DFT results

At the PBE+D3(BJ) level, Bi2Sb4Te9 [P-3m1] (-1.5% biaxial strain in the (0001) plane) shows an E(ε) − E(0) of 3.204 meV/atom and a mean in-plane normal stress in the tension-positive convention of -1.058 GPa.